- melt-quenched amorphous InGaZnO₄ (quench rate 270 K/ps), O atom (bonded to 2 Ga; 3.07 Å from the defect) at an O vacancy (charge 0; the missing O was bonded to 2 In and 1 Zn; nearest metals Zn at 1.7 Å, In at 1.8 Å, In at 2.3 Å, Ga at 3.2 Å and Ga at 3.2 Å): LAK on r2SCAN geometries (remark: such values missed their lab check; a learned potential made the glass) quadrupole coupling C_Q of ¹⁷O 4.39 MHz